Simulation summary

Calculations on C8H8ClNO6 in P-1 (at 4 GPa) with SCAN+rVV10 yield a theoretical minimum direct band gap of 2.990 eV.